crystal	space group	system	method	remark	result
Ca3Ga2O6	I4/mmm	uniaxial strain ε = +1% along [100]	SCAN	-	calculated minimum vertical band gap 2.984 eV
ZrTi2Pt2NiGe3	P1	P1-type order, 56% pairs of dissimilar atoms	DFT (PBEsol)	doubtful	me* 1.29 mₑ